We ran hybrid DFT (HSE06) on a double perovskite UMgBa2O6(100) slab (MgUO4 termination above Ba2O2, from the bulk band edges) and found that its conduction band minimum below the vacuum level is 1.6 eV.
When the (11-23) surface of CaZn3(CO3)4 [R32] (ending in O (out of 3 O) over half a plane of Zn, C, 2 O, half a plane of O, O, ZnC (out of ZnC2), 3 O, half a plane of O and C, from the bulk band edges) is calculated with DFT (r2SCAN), the conduction band minimum below the vacuum level is 2.5 eV.
When the (001) surface of ZnMn2O4 [I41/amd] (ending in half a plane of Zn over Mn2O4, from the bulk band edges) is calculated with hybrid DFT (HSE06), the conduction band minimum below the vacuum level is 3.4 eV.
When a SnCdCu2Se2S2(010) slab [#42] (CdSnSe2 termination above S, from the bulk band edges) is calculated with DFT (r2SCAN), the conduction band minimum below the vacuum level is 5.1 eV.
When the (011) facet of CaAlF5 (calcium pentafluoroaluminate) [#14] (F termination above 2 F and Al, from the bulk band edges) is calculated with hybrid DFT (HSE06), the conduction band minimum below the vacuum level is 0.6 eV.
When a V2AuS4(031) slab [#44] (V termination above S and S, from the bulk band edges) is calculated with hybrid DFT (HSE06), the conduction band minimum below the vacuum level is 5.3 eV.
When the (001) surface of CaBiO2F [P21/m] (ending in Bi over O, from the bulk band edges) is calculated with DFT (r2SCAN), the conduction band minimum below the vacuum level is 1.8 eV.
We ran hybrid DFT (HSE06) on the (100) facet of KOH (caustic potash) [#14] (H termination above O, from the bulk band edges) and found that its conduction band minimum below the vacuum level is -0.9 eV.
We ran DFT (r2SCAN) on the (001) surface of Pr3OsO7 [Cmcm] (ending in Pr2O3 over 2 O, from the bulk band edges) (remark: 4f levels left out) and found that its conduction band minimum below the vacuum level is 2.3 eV.
We ran hybrid DFT (HSE06) on an ordered Sc0.125Ga0.875N(021) slab [#8] (ScGa3N4 termination above Ga4N4, from the bulk band edges) and found that its conduction band minimum below the vacuum level is 2.2 eV.
When the (001) facet of BPS4 (boron thiophosphate) [#23] (2 S termination above BP, from the bulk band edges) is calculated with r2SCAN+rVV10, the conduction band minimum below the vacuum level is 3.9 eV.
We ran hybrid DFT (HSE06) on the (101) facet of HIO3 (hydrogen iodate) [#19] (O termination above O, from the bulk band edges) and found that its conduction band minimum below the vacuum level is 3.7 eV.
We ran r2SCAN+U on a WCrLaCaO6(10-1) slab [#7] (a half-occupied layer of O termination above O, CaLaCrW, O, 2 O and 2 O, from the bulk band edges) and found that its conduction band minimum below the vacuum level is 2.7 eV.
We ran DFT (r2SCAN) on a KSb4F13(100) slab [#82] (F termination above Sb, F, F, F, F and F, from the bulk band edges) and found that its conduction band minimum below the vacuum level is 2.4 eV.
We ran DFT (r2SCAN) on the (0001) facet of NaBS2 (sodium metathioborate) [#167] (NaBS2 termination above NaBS2, from the bulk band edges) and found that its conduction band minimum below the vacuum level is 2.6 eV.
We ran DFT (r2SCAN) on a half-Heusler PtDySb(100) slab (a half-occupied layer of Pt termination above DySb, from the bulk band edges) (remark: 4f levels left out) and found that its conduction band minimum below the vacuum level is 3.5 eV.